bare, unpassivated (101̄0) AlN, surface Al atom (bonded to 3 N, and to N of the adsorbate; level with the adsorbate-free surface's top heavy atom; one of 3 alike) beside the adsorbed product of the step Hf(NMe2)4 → Hf(NMe2)3* + NMe2*, adsorption density 1.08 nm⁻² | r2SCAN+rVV10 (remark: the product may have lower forms) | shortest bond length Al-N 1.85 Å | longest bond length Al-N 1.90 Å | bond length Al-N (to the adsorbate) 1.93 Å